Calculated properties

| Crystal | Method | Unstable stacking-fault energy γ_usf [J/m2] | Shear elastic constant C′ [GPa] | τP [GPa] |
|---|---|---|---|---|
| strained W–4Re (glide component −1%, normal component +0.5%) | PBE in a virtual crystal | 2.08 | 166 | 1.33 |